Calculations on ordered Cs$_{0.5}$Li$_{1.5}$S [P$\bar{3}$m1, trigonal] ((0001)-plane biaxial strain: +2%) with GW (G0W0@LDA) yield a calculated band gap of 4.35 eV.